Simulation summary

Within PET-OMat-S (machine-learned potential), 1T-TiS₂ (remark: doubtful: it includes the strain energy of another functional's geometry) is found to have an energy relative to the C2/m structure of -154.2 meV/atom.